Computed values

- TiGeO<sub>4</sub> in I4<sub>1</sub>/amd, tetragonal: HSE (remark: with a line 87% as strong at 280 cm⁻¹) frequency of the strongest Raman line in HSE06 145 cm⁻¹
- R-phase FeBiO<sub>3</sub>: HSE (remark: with a line 73% as strong at 76 cm⁻¹) frequency of the strongest Raman line in HSE06 155 cm⁻¹